Computed values

With HISS, we obtain for interstitial C near the interface of SiO2 on 4H-SiC(1-100) (1.2 Å into the amorphous SiO2 from interface 2, bonded to 1 C + 3 Si at charge +2, bonded to 4 Si at charge -2) (remark: one site in one model; shallow levels aren't counted; includes a wider rearrangement of the stack; its rebonding leaves an atom further out short of a bond; the defect moves or rebonds away from this site; its depth differs with its charge) a lowest-formation-energy charge state with the Fermi level at the valence band edge of 4H-SiC of 2 e and a q(EF = EC), 4H-SiC of -1 e.